Task: estimate the r2SCAN+rVV10 result for orthorhombic PtSi(100) on top of tetragonal Ba2SnO4(001) (remark: this method failed a lab check: work of separation).
Answer: work of separation W_sep 1.27 J/m2